Calculated properties

When a neutral Zn vacancy in zinc-blende ZnSe in F-43m (32-atom cell, Se-rich) is calculated with PBEsol, the E_f is 1.87 eV.
We ran HSE06@PBE on the (001) facet of CaSeO4 (calcium selenate) in I41/a (11.6 Å slab) and found that its computed smallest direct gap is 5.504 eV.